Crystal	System	Theory	Remark	Result
hydrogenated amorphous SiC with 42 atomic percent hydrogen (simulated as Si40C44H60)	reaction Si-H + HBr → Si-Br + H2 of one molecule with one Si-H bond, cleavage of one 1.49 Å bond chosen for a low-lying product, between an attacked Si bonded to 1 H and 3 C and a leaving H bonded to 1 Si	transition-state theory on r2SCAN+rVV10	not checked against measurements; the glass is a bond-switching model; may be several orders of magnitude too high; no tunnelling or back reaction	log10 of the reaction rate constant k in s⁻¹ at 25 °C, starting from the molecular precursor state beside the bond 5.5; reaction rate per bond at 25 °C in equilibrium with a gas reservoir at 1 bar (log10 of the value in s⁻¹) -6.8
a-InGaZnO4	reaction Zn-O + NH3 → Zn-NH2 + H-O of one molecule with one Zn-O bond, at one 1.97 Å bond picked for a low transition state, with the attacked Zn bonded to 5 O, and the leaving O to 2 Zn, 1 Ga and 1 In at angles of 91°, 104° and 148° to the bond	transition-state theory on r2SCAN+rVV10	not checked against measurements; a learned potential made the glass; other bonds change too; the search is unsure in glasses with a metal; includes the molecule's move from another atom, where it may react more easily; the attacked bond doesn't fully break; a higher saddle may lie on the way; no tunnelling or back reaction	log10 of the reaction rate constant k in s⁻¹ at 400 °C, starting from the molecular precursor state beside the bond 8.8; log10 of the reaction rate constant k in s⁻¹ at 900 °C, starting from the molecular precursor state beside the bond 10.8
F diffusing inward at the Si-terminated hexagonal MoSi2(10-11) surface	F_ads → F_sub for the weakest-bound of 4 adatoms per cell (5.6 atoms nm⁻²), minimum-energy sites, subsurface site taken within the first 2.15 Å, coadsorbates staying on the surface	r2SCAN+rVV10 + harmonic transition-state theory on rescaled rev-vdW-DF2 geometries and vibrations	not checked against measurements; rough, as the saddle is mainly a motion of other atoms; the saddle leads to a state with another adatom moved	decimal logarithm of the rate constant k in reciprocal seconds at 200 °C -42.1; decimal logarithm of the rate constant k in reciprocal seconds at 300 °C -32.6; decimal logarithm of the rate constant k in reciprocal seconds at 400 °C -25.9